Calculated properties

compound; case; method; remark; vacuum level offset ΔE_vac (positive polar face minus negative polar face) [eV]
free-standing (101)-oriented film of polar orthorhombic HfO2 (Pmn21, 6 cation layers thick); indexed on a 3.4 × 5.1 × 3.8 Å cell, with 1 × (F⁻ added on the positive face and O replaced by F on the negative face) per 26 Å² cell; HSE06 on r²SCAN+rVV10 geometries; "not checked against measurements; it may have no barrier to the lower form; only metastable"; 0.09